DFT results

When MgSrBaSi2O7 (P2_1) is calculated with LMBJ, the calculated band gap is 7.35 eV.
When a neutral Sn-on-Ni antisite (Sn_Ni) in Sn2Ni (Fm-3m) (Sn-rich limit, 24-atom supercell) is calculated with SevenNet-l3i5 (machine-learned potential), the formation energy is 1.46 eV.
When Zr2HfS6 (R-3) is calculated with HSE06+D3(BJ), the calculated largest Eg near the Fermi energy is 1.726 eV and the calculated energy gap between occupied and unoccupied states is 1.726 eV.
When ordered Na0.5Li0.5BeAs (P-3m1) is calculated with DFT-PBEsol, the V/N is 16.7 Å³/atom.
We ran r2SCAN+rVV10 on PdTiHf (Pnma) and found that its calculated band gap is 0.00 eV.
We ran DFT-PBEsol on Ta substituting for Nb (12-fold site) in Nb5As4 (I4/m) (1 in 15) and found that its ΔE_sub is 0.08 eV.
We ran DFT-HSE06 on CuAu2 (P-62m) and found that its calculated band gap is 0.00 eV.
We ran DFT-HSE06 on ZnCu2GeSe4 (Fmm2) and found that its calculated band gap is 0.83 eV. Measurements on ZnCu2GeSe4 (phase not stated) find a band gap of 1.57 eV (300 K, direct, average or recommended value).
When substitutional Hf on the Sc site (Hf_Sc) in InZr4Sc (C2/m) (1/6 substitution) is calculated with DFT-HSE06, the DOS near EF (about ±0.4 eV) is 0.759 states/eV per atom.
We ran DFT-HSE06 on the (110) surface of Ru2GeSn (P4/mmm) (4.4 Å film) and found that its vacuum work function is 4.61 eV.
We ran DFT-HSE06 on Fe2HfB2 (I4/mmm) and found that its highest spin moment of any atom is 2.593 Bohr magnetons.
When a neutral W-on-Te antisite (W_Te) (site 1 of 3) in ordered WSe0.5Te1.5 (P-3m1) (periodic cell with 48 atoms) is calculated with r2SCAN+rVV10 (remark: doubtful), the total spin moment ms of the cell is 0.222 Bohr magnetons and the highest spin moment of any atom is 0.053 Bohr magnetons.
When substitutional Sb on the Sn site (Sb_Sn) (site 4 of 5) in Sn5Ge3Si4 (P3m1) (x_Sb = 6.67%) is calculated with HSE03 (remark: doubtful: the moment doesn't fit the electron count, so bands are partly filled on this k-mesh), the total spin moment ms of the cell is 0.506 Bohr magnetons and the highest spin moment of any atom is 0.021 Bohr magnetons.
We ran DFT-PBEsol on MoMgBa2O6 (Fm-3m) and found that its polycrystalline shear modulus in the Voigt-Reuss-Hill approximation is 81.45 GPa, its modulus of elasticity (Hill average) is 203.5 GPa, its C11 is 224.8 GPa, its C12 is 90.35 GPa, its C44 is 92.60 GPa and its polycrystalline Poisson's ratio ν (Hill average) is 0.249.
We ran SOGGA on the Ni2As(111) surface (Fm-3m) (15.6 Å slab) and found that its DOS near EF (about ±0.2 eV) is 0.834 states/eV per atom.
When Pt6Cu5Al (C2/m) is calculated with DFT-PBEsol, the DOS near EF (about ±0.4 eV) is 0.643 states/eV per atom.
We ran DFT-r2SCAN on Cs2K2ZnSb2 (R-3m) and found that its calculated largest Eg near the Fermi energy is 1.369 eV and its calculated energy gap between occupied and unoccupied states is 1.369 eV.
When TiCrN2 (P-3m1) is calculated with DFT-PBEsol (remark: not the ground state), the DOS near EF (about ±0.4 eV) is 0.628 states/eV per atom, the spin polarization around the Fermi energy is 35.47 % and the highest spin moment of any atom is 2.063 Bohr magnetons.
When substitutional S on the O site (S_O) (6-fold site) in MgSr2BaSi2O8 (P-3m1) (1/24 substitution) is calculated with DFT-HSE06, the calculated largest Eg near the Fermi energy is 6.148 eV and the calculated energy gap between occupied and unoccupied states is 6.148 eV.
We ran DFT-HSE06 on Al3NiNb2 (P6_3/mmc) and found that its calculated band gap is 0.00 eV.
When AgIn3 (P-6m2) is calculated with DFT-HSE06 (remark: doubtful: it includes the strain energy of another functional's geometry), the E_form is 0.04 eV per atom.
When AlAgAu4Mg2 (R-3m) is calculated with DFT-HSE06, the calculated band gap is 0.00 eV.
We ran DFT-r2SCAN on a Mo substitutional (Mo_Ag) in hcp Ag (1/36 substitution) and found that its spin polarization around the Fermi energy is 1.34 %.
When a neutral Ga-site vacancy (V_Ga) in GaCuRhTa (F-43m) (32-atom cell, μi = μi(pure element)) is calculated with DFT-HSE06 (remark: doubtful: it includes the strain energy of another functional's geometry), the formation energy is 3.04 eV.